Simulation summary

| compound | symmetry | functional | plasma frequency [eV] | rms Fermi velocity [×10⁵ m/s] | resistivity times mean free path [×10⁻¹⁶ Ω m²] | lowest plasma frequency [eV] | highest plasma frequency [eV] | resistivity times mean free path along best axis [×10⁻¹⁶ Ω m²] |
|---|---|---|---|---|---|---|---|---|
| Ti2TaNb3 | P-1 | DFT-r2SCAN | 4.06 | 2.83 | 9.25 | 3.73 | 4.36 | 8.12 |
| Ag₃Au₄Ga₄ | P1̄ | DFT-r2SCAN | 5.90 | 8.94 | 13.8 | 5.28 | 6.72 | 11.7 |
| ScFe₆Ga₆ | Immm | DFT-r2SCAN | 3.11 | 3.60 | 21.7 | 2.49 | 3.97 | 15.9 |
| Hf₂TiIn | P4/mmm | DFT-r2SCAN | 2.57 | 2.68 | 22.2 | 2.26 | 2.71 | 20.1 |
| PdAg4 | C2/m | DFT-r2SCAN | 7.66 | 12.1 | 10.3 | 7.55 | 7.82 | 9.85 |
| Zr₂Rh₂Ag | P4/mbm | DFT-r2SCAN | 3.54 | 3.85 | 16.3 | 2.70 | 3.89 | 14.0 |
| Y5Ni2 | C2/c | DFT-r2SCAN | 1.79 | 1.70 | 27.5 | 1.72 | 1.90 | 24.8 |
| PdAl₄Si | I4₁/amd | DFT-r2SCAN | 3.89 | 6.30 | 21.8 | 3.87 | 3.93 | 21.8 |